First-principles data

crystal	symmetry	system	method	remark	formation energy [eV]
ordered Ga0.75Al0.25P0.75Sb0.25	R3m, #160	neutral phosphorus vacancy (V(P)) (next to 4 Ga), 32-atom cell, chemical potentials of the pure elements	BLYP	doubtful: it includes the strain energy of another functional's geometry	1.12
HfVMo14	Cmmm	neutral Mo vacancy (site 6 of 6), 32-atom cell, from the pure elements	hybrid DFT (HSE06)	doubtful: it includes the strain energy of another functional's geometry	3.71